Calculated properties

crystal	system	method	mean length of its Hf-O bonds to the surface (before the kick) [Å]	mean length of its Cl-Hf bonds to the surface (before the kick) [Å]	mean Hf-Cl bond length within the group (before the kick) [Å]	total Bader charge of the group (before the kick) [e]	Bader charge of the kicked Hf (before the kick) [e]	mean Bader charge of the Hf bonded to it (before the kick) [e]
Cl-modified hydroxylated m-HfO2(-111) (2.3 terminal + 2.3 bridging OH/nm², 3.1 OH/nm² replaced by Cl)	recoil ejection of HfCl2 from the surface, HfCl2 kicked as a unit along the outward surface normal, shared ligands included, bound by 5 Hf-O and 3 Cl-Hf bonds, Hf 1.83 Å below the topmost atom, 1.31 nm² supercell, T = 0 K	r²SCAN	2.11	2.86	2.77	1.21	2.61	2.61